tetragonal Ca₂Rh₄Ge₃Sb (P4̄m2, #115) by r²SCAN (remark: metallic, and in good metals electrons carry most of the heat) -> Pugh ratio (K/G) 3.26, longitudinal wave speed cL 4.83 km/s, transverse sound velocity 2.25 km/s, average sound speed v_avg 2.54 km/s, Debye temperature θD 285 K, minimal lattice thermal conductivity (k_min) 0.74 W/m-K
hexagonal CaGa₂Sb₂ (P6₃/mmc, #194) by r2SCAN+rVV10 -> E_f -0.54 eV/atom
monoclinic CsTaPS₆ (P2₁/c, #14) by r2SCAN+rVV10 shifted to the HSE06 gap -> refractive index n along [010] at λ = 589 nm 2.44, refractive index approximately perpendicular to (001) at a wavelength of 589 nm 2.56, principal refractive index at 589 nm (10° from a) 2.72
SrCu2AlSe4 (I-42m) by r²SCAN -> reflectivity for light of wavelength 450 nm 25 %, reflectivity for light of wavelength 550 nm 18 %, reflectivity for light of wavelength 633 nm 21 %, reflectivity for light of wavelength 650 nm 20 %
orthorhombic Sr₁₀Al₄Si₆O (Immm, #71) by r²SCAN -> electric field gradient Vzz at Al 2.53 ×10²¹ V/m², EFG asymmetry parameter η at the Al site 0.19, size of the Al NMR quadrupolar coupling CQ 8.98 MHz, highest Al NQR frequency 2.67 MHz, electric field gradient Vzz at O 4.43 ×10²¹ V/m², EFG asymmetry parameter η at the O site 0.69
Na-ordered P2-NaCo₂O₄ by r2SCAN+U -> E_f -1.33 eV/atom
tetragonal SrGa₂S₄ (I422, #97) by r²SCAN -> effective mass of electrons 0.45 m_e
monoclinic AgCuF₃ (C2/m, #12) by r²SCAN -> modulus of rigidity 14.1 GPa, modulus of elasticity 39.1 GPa, lateral contraction ratio ν 0.38, theoretical density 5.90 g/cm^3, bulk modulus under hydrostatic loading 26.9 GPa, AU 11
monoclinic Ba₃SbAs (P2₁/c, #14) by r2SCAN+rVV10 -> modulus of rigidity 13.3 GPa, modulus of elasticity 34.4 GPa, lateral contraction ratio ν 0.29, theoretical density 4.96 g/cm^3, bulk modulus under hydrostatic loading 25.9 GPa, AU 1.4
CuSbOSe (Aem2) by r²SCAN -> hole effective mass along b 0.65 m_e, mh* along c 1.4 m_e, m*h,a 2.2 m_e
rhombohedral K₂Na₂HgSb₂ (R3̄m, #166) by r2SCAN+rVV10 -> E(VB) − E(VB−1) 0.00 eV
monoclinic Zr₃Ti₂Al₄ (C2/m, #12) by r²SCAN -> logarithmic volume derivative of the magnetic moment 3.56, bulk modulus under hydrostatic loading 105 GPa
KAu4Sn2 (I-4c2) by r²SCAN -> reflectivity for light of wavelength 450 nm 55 %, reflectivity for light of wavelength 550 nm 49 %, reflectivity for light of wavelength 633 nm 51 %, reflectivity for light of wavelength 650 nm 50 %
tetragonal CoIn₃ (P4₂/mnm, #136) by r²SCAN -> reflectivity for light of wavelength 450 nm 61 %, reflectivity for light of wavelength 550 nm 54 %, reflectivity for light of wavelength 633 nm 50 %, reflectivity for light of wavelength 650 nm 50 %
alpha-SnSe (Pnma, #62), 119Sn Mössbauer spectrum by r2SCAN+rVV10 -> isomeric shift of Sn referred to CaSnO₃ or SnO₂ 3.29 mm/s, QS(Sn) 0.97 mm/s, electric field gradient Vzz at Sn -11.5 ×10²¹ V/m², EFG asymmetry parameter η at the Sn site 0.32
BiAuO2 (P63/mmc) by r²SCAN -> effective mass of electrons 0.46 m_e